Computed values

With r2SCAN meta-GGA, we obtain for BeCu₂Cl₄ in I4̄2m, no. 121 a static k value of 5.5.
With DFT (PBEsol), we obtain for Ga₅AlN₆ in P3m1, no. 156 a static k value of 10.1.